Simulation summary

| compound | space group | functional | mixing enthalpy with respect to Cm In<sub>2</sub>GaAlSb<sub>4</sub> and Cm In<sub>2</sub>BAlSb<sub>4</sub> [meV/atom] |
|---|---|---|---|
| Al<sub>3</sub>B<sub>2</sub>GaIn<sub>6</sub>Sb<sub>12</sub> | P1 | GGA-PBEsol | -2.320 |